First-principles data

orthorhombic RuCo2IrRh2Al6 [#42] by hybrid DFT (HSE06) (remark: doubtful: it includes the strain energy of another functional's geometry) -> energy relative to the Pmm2 ordering with 33% unlike pairs -10.26 meV per atom